Formula & Space group & System & Method & Remark & Result \\
\hline
Y$_5$Rh$_2$Pd intermetallic & Fmmm & neutral Rh$_{\mathrm{Y}}$ (9-fold site), 32 atoms/cell & DFT-r2SCAN & - & density of states within about 0.4 eV of the Fermi level 0.752 states/eV per atom \\
K$_3$ScTa$_2$O$_9$ (potassium scandium tantalum oxide) & P-3m1 & - & vdW-DF & - & density of states within about 0.4 eV of the Fermi level 0.559 states/eV per atom \\
PdAu2In & P4/mmm & Ni substituting for Au, 1 in 16 & r2SCAN+SOC & - & density of states within about 0.4 eV of the Fermi level 0.399 states/eV per atom \\
V$_2$RhC (vanadium rhodium carbide) & P6$_3$/mmc & neutral Vac$_{\mathrm{Rh}}$, 32 atoms/cell & DFT-HSE06 & - & density of states within about 0.4 eV of the Fermi level 0.535 states/eV per atom \\
Cs$_2$PbCrCl$_6$ (cesium lead chromium chloride) & I4/m & Sn$_{\mathrm{Pb}}$, 1 out of 4 & DFT-HSE06 & - & density of states within about 0.4 eV of the Fermi level 0.004 states/eV per atom; net spin moment of the cell 16 μB; largest spin moment on one atom 3.572 μB \\
Hg1 P1 Sb1 & P3m1 & Si$_{\mathrm{P}}$, 1 out of 24 & DFT-PBEsol & - & density of states within about 0.4 eV of the Fermi level 0.338 states/eV per atom \\
InPd4Sb3 & Imm2 & - & N12 & - & density of states within about 0.4 eV of the Fermi level 0.428 states/eV per atom \\
SrIr$_2$GaSn intermetallic & Cmme & Sb$_{\mathrm{Sn}}$, 1 out of 6 & vdW-DF & - & density of states within about 0.4 eV of the Fermi level 0.445 states/eV per atom \\
LaPt$_2$B$_2$C (lanthanum platinum borocarbide) & I4/mmm & - & SOGGA & - & density of states within about 0.4 eV of the Fermi level 0.367 states/eV per atom \\
RuAgCuO$_4$ (ruthenium silver copper oxide) & Imma & Ir$_{\mathrm{Ru}}$, 1 out of 4 & DFT-PBEsol & doubtful: it relaxed to a cell whose proportions differ from the given one's by over 8% & density of states within about 0.4 eV of the Fermi level 0.612 states/eV per atom; spin polarisation near the Fermi level -0.66 %; net spin moment of the cell 2.147 μB; largest spin moment on one atom 0.525 μB \\
D022 NbPd$_3$ & - & - & DFT (LDA) & - & density of states within about 0.4 eV of the Fermi level 0.522 states/eV per atom \\
Ge2 Ni4 Si2 Ti3 & Immm & - & TM & - & density of states within about 0.4 eV of the Fermi level 0.544 states/eV per atom \\
C2 Cr1 Mo3 N2 & P3m1 & neutral V$_{\mathrm{C}}$ (next to 6 Mo), 32 atoms/cell & TASK & - & density of states within about 0.4 eV of the Fermi level 0.416 states/eV per atom \\
Bi3 Sb1 Sc5 Te1 & Cm & - & DFT-PBEsol & - & density of states within about 0.4 eV of the Fermi level 0.349 states/eV per atom; energy of mixing from Sc5Bi4Te and Sc5Sb4Te in the I4/m structure 0.847 meV/atom \\
Al1 As1 B2 In1 Sb3 & Cm & - & DFT (LDA) & - & density of states within about 0.4 eV of the Fermi level 0.152 states/eV per atom \\
MgPd$_5$Zn$_2$ intermetallic & I4/mmm & neutral Zn$_{\mathrm{Mg}}$, 32 atoms/cell & HSE12s & - & density of states within about 0.4 eV of the Fermi level 0.171 states/eV per atom \\